crystal  symmetry  system  method  mean outward relaxation of the nearest neighbours around the defect [Å]  largest displacement magnitude among host-lattice atoms [Å]
Cd6S3Se2Te  Cm  neutral S-on-Se antisite (site 2 of 2), 36-atom cell  PBEsol  -0.085  0.099
CuAu-ordered Al0.5Ga0.5As  P-4m2, #115  neutral aluminum-on-gallium antisite, 32-site supercell  PBE  -0.008  0.008
trigonal B3PSb2  P3m1, #156  neutral phosphorus vacancy defect, 54-atom supercell under +1% (0001) biaxial strain ({111} of the parent cubic lattice)  PBEsol  0.313  0.443
W4SSe7  Pm  neutral W vacancy (site 2 of 4), 24-atom cell  r2SCAN+rVV10  0.015  0.450